compound & space group & functional & remark & mixing enthalpy with respect to Pmmm HfTi$_3$N$_4$ and Pmmm ZrTi$_3$N$_4$ [meV/atom] \\
\hline
ordered Hf$_{0.125}$Zr$_{0.125}$Ti$_{0.75}$N & Fmmm, orthorhombic & mBEEF & doubtful: it includes the strain energy of another functional's geometry & -0.210 \\